Calculated properties

LiSmSe2 (R-3m)
functional: DFT (PBE)
volume: 24.3 Å3/atom